compound & space group & case & functional & atomic volume [Å^3/atom] \\
\hline
Cu6ZnBi & Pmm2 & -2% biaxial strain in the (010) plane & SevenNet-l3i5 (machine-learned potential) & 14.4 \\